francium sodium bromide Fr$_{2}$Na$_{3}$Br$_{5}$ (C2/m, No. 12) by r2SCAN meta-GGA (remark: doubtful) => hole eff. mass (directional harmonic avg.) 2.926 m0
Sr$_{2}$MgPt$_{2}$Sn$_{3}$ intermetallic (Cm, No. 8) by PET-OMat-S (machine-learned potential) => ΔE$_{f}$ -0.76 eV per atom
CaMgCu (P21/c), (010) surface, 8.5 Å film by HSE06 hybrid DFT => computed band gap E$_{g}$ 0.00 eV
Zr$_{5}$GaSn$_{3}$ intermetallic (P6$_{3}$/mcm, No. 193), tantalum at the zirconium position (Ta$_{\mathrm{Zr}}$) (8-fold site), substitution level 1/20 by SOGGA (remark: doubtful: it includes the strain energy of another functional's geometry) => substitution energy E$_{sub}$ 0.91 eV
As$_{5}$Ga$_{3}$In$_{3}$Sb (Pmm2, No. 25), zinc at the indium position (Zn$_{\mathrm{In}}$) (next to 4 As), substitution level 1/6 by HSE06 hybrid DFT (remark: doubtful) => substitution energy E$_{sub}$ 0.66 eV
hafnium titanium molybdenum nitride HfTiMo$_{2}$N$_{2}$ (Pm, No. 6), neutral molybdenum antisite on the titanium site (Mo$_{\mathrm{Ti}}$), 24 atoms per supercell, pure elements as reference by PET-MAD-S 1.6 (machine-learned potential) => E$_{form}$ 1.98 eV
Sc8C3Se3O (R-3m), P substituting for C, 1 in 6 by HSE06 hybrid DFT => substitution energy E$_{sub}$ -0.81 eV
Co$_{2}$PtNiAl$_{4}$ intermetallic (R$\bar{3}$m, No. 166), neutral cobalt vacancy (V$_{\mathrm{Co}}$), 32-atom simulation cell by r2SCAN meta-GGA (remark: doubtful) => mean radial displacement of the defect's first coordination shell (positive outward) -0.007 Å, maximum displacement of a host atom from its unrelaxed position 0.051 Å